Compound  Case  Theory  Remark  Shortest non-bonded adsorbate H to surface N distance [Å]  Largest change in boron-hydrogen bond length on adsorption [Å]
B2H6 adsorbed on amorphous Si3N4 with 4.3 NH2 and 4.3 NH per nm²  coverage 0.86 per nm², intact  r2SCAN+rVV10  one small patch, and a learned potential made the glass; the surface is metastable, as it has a lower form; at best metastable, as a reacted form is lower in r2SCAN+rVV10  2.44  0.022